Computed values

Crystal	Symmetry	experiment	Theory	K0 [GPa]
BeMgTe2	I-42d, tetragonal	-	r2SCAN+rVV10	48
Ag4CuLa5	P4/mmm, tetragonal	-	DFT (r2SCAN)	55
Mg2Co3Si	P63/mmc	-	DFT (r2SCAN)	126
Y2Cu2Ag	P4/mbm	-	r2SCAN+rVV10	80
GdGa	Cmcm	-	DFT (r2SCAN)	67
Ca2Ni3Rh	R-3m, rhombohedral	-	r2SCAN+rVV10	114
B8Pd15Rh	Cm, monoclinic	-	DFT (r2SCAN)	186
Br3La3Si	I4132, cubic	-	DFT (r2SCAN)	31
C11b Si2W	-	bulk modulus 222 GPa	r2SCAN+rVV10	238
Au3In6Sr2	P-62m, hexagonal	-	DFT (r2SCAN)	59
AlBV	Cmcm, orthorhombic	-	DFT (r2SCAN)	183
AgHg2InTe4	I-4	-	r2SCAN+rVV10	44
BaInPb	P63/mmc, hexagonal	-	r2SCAN+rVV10	34
CsFeO4Si	Pna21, orthorhombic	-	r2SCAN+U	44
Ta2Nb3O12	Pbcn	-	DFT (r2SCAN)	70
BSe	R-3m, rhombohedral	-	r2SCAN+D4	49